Calculated properties

## cubic trinickel aluminide (Ni$_3$Al) [Pm-3m], diffusion of interstitial sulfur, H$_2$S/H$_2$ atmosphere at 1 bar per gas, treated as a dilute solid solution with no compound precipitation
PBEsol + harmonic transition-state theory on rescaled r2SCAN geometries and vibrations results
remark: not checked against measurements; run without spin, though r2SCAN would give the crystal moments
log10 of the permeability in atoms/(m s) (100 °C): -18.3
log10 of the permeability in atoms/(m s) (400 °C): -1.1
log10 of the permeability in atoms/(m s) (800 °C): 6.9

## cubic vanadium (V) [Im-3m], diffusion of interstitial chlorine, Cl$_2$ pressure of 1 bar, dilute limit assumed, compound phases excluded
r2SCAN+rVV10 + harmonic transition-state theory on rescaled r2SCAN geometries and vibrations results
remark: not checked against measurements; run without spin, though r2SCAN would give the crystal moments
log10 of the permeability in atoms/(m s) (100 °C): -0.4
log10 of the permeability in atoms/(m s) (400 °C): 7.5
log10 of the permeability in atoms/(m s) (800 °C): 11.3